Computed values

tetragonal Tb$_5$FeSb$_9$ (P4/n) was studied in PBE, where its unit cell dimension a equals 9.698 Å and its cell parameter along the c axis equals 8.658 Å.